| Formula | Method | Nearest surface Ru distance from adsorbate C [Å] | max. C-C bond length (adsorbate) [Å] |
|---|---|---|---|
| CCHCHC(CH)CHC/Ru(0001) | rev-vdW-DF2 | 1.99 | 1.50 |